First-principles data

Compound  Symmetry  System  Theory  Remark  Computed band gap [eV]  measured
AlZn  P4/nmm  no spin  r2SCAN meta-GGA  -  0.0  -
Na$_{3}$SiS$_{3}$F  R3m  -  r2SCAN meta-GGA  -  3.1  -
Rh$_{2}$CsSbAs  I4mm  -  DFT (PBE)  -  0.0  -
ZrNF  P2$_{1}$/m  -  r2SCAN+rVV10  -  2.3  -
TlBiAs$_{2}$O$_{8}$  Pm  -  HSE06 hybrid DFT  -  1.4  -
Pb$_{3}$AgSe$_{4}$  I4/mcm  -  r2SCAN+rVV10  -  0.0  -
AlPt$_{2}$Rh$_{4}$Mg$_{6}$  I4/mmm  -  r2SCAN meta-GGA  -  0.0  -
PtBa$_{3}$O  P3m1  -  r2SCAN+rVV10  -  0.0  -
cinnabar-type HgTe  -  -  HSE06 hybrid DFT  -  1.1  HgTe (phase not stated): band gap = 0.0 eV (zero-gap material)
WUO$_{6}$  R$\bar{3}$  -  DD-r2SCANH with spin-orbit coupling  -  3.1  -
TaCu$_{3}$Te$_{4}$  P$\bar{4}$3m  -  HSE06+D3  -  1.6  -
TlICl  I4/mmm  -  HSE06 hybrid DFT  -  2.4  -
RbK3Se4  C2  -  HSE06 hybrid DFT  -  2.5  -
In$_{2}$BrCl  Fm$\bar{3}$m  -  r2SCAN+rVV10  -  1.2  -
CoPrAs$_{2}$  P2$_{1}$/m  -  r2SCAN meta-GGA  4f levels left out  0.0  -
AcBO$_{3}$  Pm$\bar{3}$m  -  r2SCAN meta-GGA  -  1.2  -
AgRb$_{2}$SbCl$_{6}$  P2$_{1}$/c  -  HSE06 hybrid DFT  -  3.8  -
CaGeCl$_{6}$  P312  -  HSE06 hybrid DFT  -  3.8  -
Na2PdH6  Fm-3m  -  HSE06 hybrid DFT  -  3.8  -
HgSrO$_{2}$  R$\bar{3}$m  -  HSE06 hybrid DFT  -  4.0  -
ScTlO$_{2}$  Pmmn  -  r2SCAN+rVV10  -  0.7  -
BaSb$_{2}$O$_{6}$  P$\bar{3}$1m  -  r2SCAN meta-GGA  -  3.8  -
GaOCl  P4/nmm  -  HSE06+D3  -  2.4  -
RhThGeSi$_{2}$  I4mm  -  r2SCAN meta-GGA  -  0.0  -